First-principles data

Crystal  Symmetry  Method  Remark  net magnetization [μB/atom]  experimental value
Pa₂GeO₆  C2/c, No. 15  r²SCAN  -  0.0  -
Rb₂TlSbO₃  P2₁3, No. 198  r²SCAN  -  0.0  -
BaSr₂Mn₂O₆(SeO₃)  P2₁, No. 4  r²SCAN  -  0.0  -
NaLaSiO₄  Pnma, No. 62  r²SCAN  -  0.0  -
hafnium tantalum tungsten carbide Hf₂TaWC₄  Pmmn, No. 59  GGA-PBEsol  -  0.0  -
silver zinc tin oxide Ag₄Zn₄Sn₃O₁₂  P3m1, No. 156  HSE  -  0.0  -
palladium boride Pd₄B  P4₁22, No. 91  r²SCAN  -  0.0  -
Cu4Ti3O8  R-3m  HSE  -  0.0  -
zinc-blende lithium fluoride  F-43m, No. 216  r²SCAN  -  0.0  -
Mn₂GeO₆  Pmma, No. 51  r²SCAN  -  0.0  -
Y-Co compound YCo₅  P6/mmm, No. 191  r²SCAN  -  1.3  saturation moment per atom = 1.38 μB (average per Co atom)
YZrAsS  R3m, No. 160  GGA-PBEsol  -  0.0  -
Co-Os-Pt compound Co₂₃OsPt₈  Amm2, No. 38  r²SCAN  -  1.5  -
CoMn2V3O8  R-3m  r²SCAN  the magnetic order is undecided  0.0  -
ordered ZnIn₂Se₃.₇₅S₀.₂₅  P1, No. 1  r²SCAN  -  0.0  -
CaMg₈Hg₂₂RuSe₃₂  P-42m, No. 111  r2SCAN+rVV10  the magnetic order is undecided  0.0  -
CsTiTa₂W₈Si₂₂N₄₄  Pm, No. 6  r²SCAN  -  0.0  -
iron titanium oxide Fe₈TiO₁₄  R3, No. 146  r2SCAN+U  -  0.1  -
niobium silicide Nb₂Si  Pnma, No. 62  r²SCAN  -  0.0  -
GaCrMo2O8  Cmm2  r2SCAN+U  -  0.4  -
Hf5Sn2B8  P-6m2  r²SCAN  -  0.0  -
Ba₃₂OTe₃₁  R3m, No. 160  r2SCAN+rVV10  -  0.0  -
CsKAuTeCl  Cmc2₁, No. 36  r²SCAN  -  0.0  -
K₂Ni₂Si₂O₇  P-31m, No. 162  r2SCANh  -  0.0  -
MgIn₂Ti(BO₃)₄  P-1, No. 2  HSE  -  0.0  -
Ba-Ca-Rh compound Ba₂Ca₆Rh  Fm-3m, No. 225  r2SCAN+rVV10  the magnetic order is undecided  0.0  -
La₂OSe₂  P2₁/c, No. 14  r²SCAN  -  0.0  -
MgIn2Se4  I-4  r2SCAN+rVV10  -  0.0  -
Sr3IrO6  R-3  r2SCAN+rVV10  -  0.0  -
Al4Cr10O21  R3  HSE  the magnetic order is undecided  0.0  -
Y-Ir compound Y₃Ir  Pnma, No. 62  r²SCAN  -  0.0  -
lanthanum zirconium nitride LaZrN₂  R-3m, No. 166  r²SCAN  -  0.0  -